r2SCAN+rVV10 run on Au(001) in contact with CaO(110) (rock salt type) finished: interface distance d_int = 2.31 Å